DFT results

CrFeCoRu [Pmm2] (4 + 4 superlattice) was studied in GGA-PBEsol (remark: doubtful), where its mean distance from Co to its 12 nearest neighbours equals 2.511 Å.

Within r²SCAN, orthorhombic Pt2NiCoRu2V2 [#47] ((1,1) superlattice) is found to have a mean distance from Co to its 12 nearest neighbours of 2.629 Å.